Calculated properties

When LaInS₂ (space group R3̄m) is calculated with DFT (r2SCAN), the D_calc is 4.547 g/cm^3, the mean NN distance is 2.994 angstrom, the a-axis length is 4.251 angstrom, the lattice constant c is 22.25 angstrom and the mean La-site bond distance (CN = 6) is 2.901 angstrom.
We ran DFT-PBEsol on Sr₂NbIrO₆ (space group Fm3̄m) and found that its D_calc is 7.388 g/cm^3, its mean NN distance is 2.138 angstrom, its a-axis length is 7.938 angstrom and its mean Sr-site bond distance (CN = 12) is 2.807 angstrom.
We ran DFT (r2SCAN) on Ta₃CoNi₂Si₃ (space group P3m1) and found that its D_calc is 9.903 g/cm^3, its mean NN distance is 2.374 angstrom, its a-axis length is 3.831 angstrom, its lattice constant c is 10.60 angstrom and its mean Ta-site bond distance (CN = 10) is 2.776 angstrom.
When Ba₂CdPb₇ (space group P4̄m2) is calculated with DFT (r2SCAN), the D_calc is 8.541 g/cm^3, the mean NN distance is 3.277 angstrom, the a-axis length is 5.061 angstrom, the lattice constant c is 13.95 angstrom and the average distance from the Pb site to its first coordination shell is 3.189 angstrom.
We ran DFT-PBEsol on BaEuAg2Cu2Ge4 (space group C222) and found that its D_calc is 7.766 g/cm^3, its mean NN distance is 2.688 angstrom, its a-axis length is 6.137 angstrom, its b is 10.43 angstrom, its lattice constant c is 6.167 angstrom and its mean Ba-site bond distance (CN = 16) is 3.369 angstrom.
We ran DFT-PBEsol on Mn2Ir4InAl (space group P4/mmm) and found that its D_calc is 14.85 g/cm^3, its mean NN distance is 2.615 angstrom, its a-axis length is 4.272 angstrom, its lattice constant c is 6.253 angstrom and its mean In-site bond distance (CN = 8) is 2.716 angstrom.
When Pb₂Cd₂HgSe₅ (space group Cm) is calculated with hybrid DFT (HSE06), the D_calc is 6.278 g/cm^3, the mean NN distance is 2.691 angstrom, the a-axis length is 14.29 angstrom, the b is 4.397 angstrom, the lattice constant c is 12.12 angstrom and the β (conventional cell) is 120.9 degrees.
When InGa₂B₂P₅ (space group R3m) is calculated with DFT (r2SCAN), the D_calc is 4.040 g/cm^3, the mean NN distance is 2.150 angstrom, the a-axis length is 3.656 angstrom, the lattice constant c is 45.88 angstrom and the average distance from the P site to its first coordination shell is 2.219 angstrom.